Simulation summary

r²SCAN+U run on monoclinic NiP2O6 (C2/c), (11-1) surface plane, terminated by O (out of PO), with P, O, O (out of NiO), O and 2 O beneath and, on the other side, O-terminated, with Ni (out of NiO), O, PO, O, O, O, PO, P (out of PO) and O beneath finished: average surface energy = 0.78 J/m^2, energy of occupied surface states above the valence band maximum = 1.17 eV, onset of empty surface states below the bulk CB edge = 1.04 eV, mean surface stress (f_xx + f_yy)/2 (tension positive) = 0.8 N/m